Calculated properties

Q: What does DFT (PBEsol) give for In2Ag2Sn3 intermetallic in I4/mmm?
A: The ΔH_f is 0.01 eV atom⁻¹.

Task: estimate the DFT (r2SCAN) result for α-WB in I41/amd (+1% equibiaxial strain in (110)).
Answer: unit-cell parameter a 3.139 Å, lattice parameter c 17.07 Å, mass density 15.37 g/cm3, average nearest-neighbor distance 2.101 Å, shortest bond length from B to its first coordination sphere 1.892 Å and maximum distance from B to its first-shell neighbors 1.892 Å
Measurements on unstrained WB (α, MoB type, I41/amd) find a = 3.115, c = 16.93 Å and a density of 15.3 g/cm³.

Task: estimate the hybrid DFT (HSE06) result for WFeIr2 intermetallic in P4/mmm (at the lattice parameters of NbFeIr2) (remark: doubtful).
Answer: bulk modulus B 256 GPa

Q: What does DFT-LDA give for lead tin cadmium telluride (Pb2SnCdTe4) in R3m (ordered R3m structure with 20% unlike-atom pairs) (remark: doubtful: it includes the strain energy of another functional's geometry)?
A: The total energy with respect to the R-3m-ordered phase is 1.925 meV atom⁻¹.